Computed values

r2SCAN gives SrAg6As2 (P4/mmm) (at 12 GPa) a volume change of -11.01 %. HSE06 predicts that MgCd2Zn4Te7 (R3m) (at 1 GPa) has a volume change of -2.169 %. r2SCAN gives Ru2Al3 (I4/mmm) (at 5 GPa) a volume change of -2.396 %. r2SCAN gives Nb$_5$Si$_3$ (I4/mcm) (external pressure of 12 GPa) a volume change of -5.132 %. r2SCAN predicts that Co$_4$Ir$_3$Rh (P4mm) (external pressure of 3 GPa) has a volume change of -1.087 %. PBEsol gives Mn2S3 (R-3c) (at 6 GPa) a volume change of -5.370 %. r2SCAN gives BNi$_4$Y (P6/mmm) (external pressure of 7.5 GPa) a volume change of -3.909 %. r2SCAN+D3(BJ) predicts that C$_4$H$_6$N$_4$O$_4$ (R$\bar{3}$) (external pressure of 6 GPa) has a volume change of -15.55 %.